First-principles data

formula	symmetry	case	functional	remark	average local moment magnitude [Bohr magnetons]	largest local magnetic moment magnitude [Bohr magnetons]
Mo (molybdenum)	#229	randomly distributed substitutional Mn on Mo sites, 3.0 per 100 lattice sites, begun with parallel moments	r2SCAN on PBEsol geometries	this functional tends to overestimate metals' moments	0.13	3.23
Ni₃Si (trinickel silicide)	#221	randomly distributed Si vacancies, 5.8 per 100 lattice sites, or 23% of the Si sites, begun with parallel moments	r2SCAN on PBEsol geometries	this functional tends to overestimate metals' moments	0.24	0.80